Compound; Space group; Case; Method; Remark; Result
In6AlP6Sb; R3m, No. 160; neutral vacancy on the phosphorus sublattice (site 3 of 6), 42-atom host supercell; GGA-PBEsol; doubtful: it relaxed to a cell whose proportions differ from the given one's by over 8%; "total magnetic moment per cell 0.106 μ_B; largest local magnetic moment (spin contribution) 0.013 μ_B"
Pb3SnSe2Te2; P4mm; Sb substituting for Sn, 1 in 4; HSE; doubtful: it includes the strain energy of another functional's geometry; substitution energy E_sub 1.03 eV
K3PdH5; P4/mbm, No. 127; barium dopant on a potassium site (10-fold site), substituted fraction x = 1/12; GGA-PBEsol; -; "total magnetic moment per cell 1 μ_B; largest local magnetic moment (spin contribution) 0.064 μ_B"
RuZn4; I4/m, No. 87; cadmium dopant on a zinc site, substituted fraction x = 1/20; r²SCAN; -; "unit cell dimension a 6.334 angstrom; lattice parameter c 3.464 angstrom; mean distance between the dopant and its 12 nearest neighbours 2.770 angstrom; ΔV/V (per-atom volumes) 1.984 %"